Within DFT (r2SCAN), germanium (space group Fd-3m) substitutionally doped with phosphorus to 2.0×10²⁰ atoms/cm³ (0.463 atomic percent) (neutral dopants in a periodic supercell, undoped r2SCAN lattice parameters, without SOC, CBM taken at L) (remark: the same calculation in HSE06 missed its lab check) is found to have a Moss–Burstein shift from rigid-band filling of the pure host to the same electron concentration of 0.300 eV, an electron effective mass from the plasma frequency (undoped host, rigid bands, same n) of 0.135 mₑ and an unscreened Drude plasma frequency of the pure host with equivalent rigid-band electron doping of 1.44 eV.